[r²SCAN ΔSCF on HSE06 geometries] amorphous Al2O3 on an amorphous In3GaZn2O8 substrate, Al atom (bonded to 4 O at 1.80 to 2.18 Å and 1 S at 2.33 Å; bonded to the added S; 1.5 Å into the amorphous Al2O3 from the interface) at an O vacancy with added S (charge 0; 0.4 Å into the amorphous Al2O3 from the interface) in a stack (remark: atoms' shifts narrowly missed their lab check; one small model of the interface; includes a wider rearrangement of the stack; the frozen core made Al's shifts 12% off in test molecules): XPS binding-energy shift of Al 2p from the same atom's defect-free value = -0.08 eV
[r²SCAN ΔSCF] corundum (Al2O3), fluorine incorporated on the oxygen sublattice next to yttrium incorporated on the aluminum sublattice, charge -1, atom: Al with 1 F at 1.72 Å and 5 O at 1.85 to 1.97 Å, 1.7 Å from the defect (remark: such values missed their lab check, which had only other elements): Al 2p XPS chemical shift relative to the defect-free host = -0.38 eV, initial-state term of ΔE_B(Al 2p) (defective minus perfect crystal) = -0.21 eV, final-state term of the Al 2p CLS (referenced to the defect-free bulk) = -0.17 eV
[PBEsol ΔSCF on HSE06 geometries] Al2O3-on-GaN heterostructure with (0001) substrate orientation, Al atom (bonded to 4 O at 1.66 to 1.92 Å; 2.3 Å from the defect's centre; 4.2 Å into the amorphous Al2O3 from the interface at the N face (000-1) of GaN) at interstitial H (charge +1; 2.1 Å into the amorphous Al2O3 from the interface at the N face (000-1) of GaN) in a stack (remark: atoms' shifts narrowly missed their lab check; one small model of the interface; the glass has partly ordered; includes a wider rearrangement of the stack; the frozen core made Al's shifts 12% off in test molecules): XPS binding-energy shift of Al 2p from the same atom's defect-free value = 0.48 eV, ΔE_B^initial(Al 2p) vs. the same atom without the defect = 0.41 eV, final-state term of ΔE_B(Al 2p) relative to the same atom in the defect-free model = 0.07 eV
[r²SCAN ΔSCF on HSE06 geometries] amorphous Al2O3 on an amorphous SiO2 substrate, Al atom (bonded to 3 O at 1.72 to 1.97 Å and 1 Al at 2.57 Å; 2.6 Å from the defect's centre; 0.7 Å into the amorphous Al2O3 from the interface) at an O vacancy with added H (charge -1; 1.4 Å into the amorphous Al2O3 from the interface) in a stack (remark: atoms' shifts narrowly missed their lab check; one small model of the interface; includes a wider rearrangement of the stack; the frozen core made Al's shifts 12% off in test molecules): XPS binding-energy shift of Al 2p from the same atom's defect-free value = -1.37 eV
[r²SCAN ΔSCF on HSE06 geometries] Al2O3/Si(001), Al atom (bonded to 3 O at 1.73 to 1.84 Å and 1 Al at 2.46 Å; 1.6 Å from the defect's centre; 7.2 Å into the amorphous Al2O3 from the other interface) at an O vacancy (charge 0; 6.7 Å into the amorphous Al2O3 from the interface) in a stack (remark: atoms' shifts narrowly missed their lab check; one small model of the interface; includes a wider rearrangement of the stack; the frozen core made Al's shifts 12% off in test molecules): XPS binding-energy shift of Al 2p from the same atom's defect-free value = -1.40 eV
[r²SCAN ΔSCF on HSE06 geometries] Al2O3 on (0001) 4H-SiC, Al atom (bonded to 4 O at 1.71 to 1.78 Å; 3.0 Å from the defect's centre; 5.8 Å into the amorphous Al2O3 from the interface at the Si face (0001) of 4H-SiC) at an O vacancy (charge +2; 2.9 Å into the amorphous Al2O3 from the interface at the Si face (0001) of 4H-SiC) in a stack (remark: atoms' shifts narrowly missed their lab check; one small model of the interface; includes a wider rearrangement of the stack; atoms move off their sites; the frozen core made Al's shifts 12% off in test molecules): E_B − ⟨E_B⟩ for Al 2p (average taken inside the amorphous Al2O3 without the defect) = 0.19 eV
[PBEsol ΔSCF on HSE06 geometries] SiO2/Al0.25Ga0.75N (polar faces), Al atom (bonded to 4 N at 1.80 to 1.91 Å; 1.8 Å from the defect's centre; 1.4 Å into the Al0.25Ga0.75N from the interface at the N face (000-1) of Al0.25Ga0.75N) at an N dangling bond (backed by two Al and one Ga) (charge -1; 1.1 Å into the Al0.25Ga0.75N from the interface at the N face (000-1) of Al0.25Ga0.75N) in a stack (remark: atoms' shifts narrowly missed their lab check; one small model of the interface; the frozen core made Al's shifts 12% off in test molecules): ΔBE(Al 2p) vs. the interior average of defect-free Al0.25Ga0.75N = -1.01 eV, initial-state term of the Al 2p XPS chemical shift, measured from the mean peak position within the Al0.25Ga0.75N layer of the defect-free model = -1.14 eV, Al 2p core-level shift due to final-state screening, measured from the interior average of the Al0.25Ga0.75N with the defect absent = 0.13 eV
[HSE06 ΔSCF on r²SCAN geometries] rhombohedral LaAlO3 (space group No. 167), copper incorporated on the aluminum sublattice, charge -2, atom: Al with 6 O at 1.80 to 1.93 Å, 3.9 Å from the defect (remark: such values missed their lab check, which had only other elements): Al 2p XPS chemical shift relative to the defect-free host = -0.51 eV
[HSE06 ΔSCF on r²SCAN geometries] 2H-AlN, magnesium incorporated on the aluminum sublattice next to sulfur incorporated on the nitrogen sublattice, charge 0, atom: Al with 3 N at 1.85 to 1.87 Å and 1 S at 2.19 Å, 2.2 Å from the defect (remark: such values missed their lab check, which had only other elements): Al 2p XPS chemical shift relative to the defect-free host = 0.21 eV
[HSE06 ΔSCF] overlayer of Al2O3 on (001)-oriented In0.5Ga0.5As terminated by cations, Al atom (bonded to 3 O at 1.70 to 1.80 Å and 1 In at 2.79 Å; 1.9 Å from the defect's centre; 2.6 Å into the amorphous Al2O3 from the interface) at an O vacancy (charge 0; 0.8 Å into the amorphous Al2O3 from the interface) in a stack (remark: atoms' shifts narrowly missed their lab check; one small model of the interface; the alloy is an ordered stand-in; atoms move off their sites; the frozen core made Al's shifts 12% off in test molecules): E_B − ⟨E_B⟩ for Al 2p (average taken inside the amorphous Al2O3 without the defect) = -0.81 eV
[r²SCAN ΔSCF on HSE06 geometries] fully strained Al0.25Ga0.75N on (0001) GaN, Al atom (bonded to 3 N at 1.85 to 1.86 Å; 2.0 Å from the defect's centre; 6.1 Å into the Al0.25Ga0.75N from the interface at the N face (000-1) of GaN) at an N vacancy (charge +1; 6.1 Å into the Al0.25Ga0.75N from the interface at the Ga face (0001) of GaN) in a stack (remark: atoms' shifts narrowly missed their lab check; one small model of the interface; the alloy is an ordered stand-in; the frozen core made Al's shifts 12% off in test molecules): ΔBE(Al 2p) vs. the interior average of defect-free Al0.25Ga0.75N = 0.72 eV
[LAK ΔSCF on r²SCAN geometries] W(110)/a-Al2O3/W(110) stack with 6.2 extra O atoms per nm², Al atom (bonded to 6 O at 1.76 to 2.17 Å; bonded to the added O; 3.6 Å into the amorphous Al2O3 from the electrode's outer plane) at interstitial O (1.4 Å outside the electrode's outer plane) in a stack (remark: atoms' shifts narrowly missed their lab check; one small model of the interface; the stack has a lower, rebuilt form; the shift's zero is unsure by a few tenths of an eV; the frozen core made Al's shifts 12% off in test molecules): E_B(Al 2p) − ⟨E_B⟩(Al 2p in defect-free amorphous Al2O3, 3–5.5 Å from the metal) = -0.22 eV